## copper dialuminide [I4/mcm, No. 140], C bound to the Al vacancy, C coordinated by 4 Al
r2SCAN results
shortest C-Al distance: 1.92 Å
distance of C from the nearest ideal Al site (an occupied one): 1.60 Å
distance of C from the nearest vacated Al site: 2.9 Å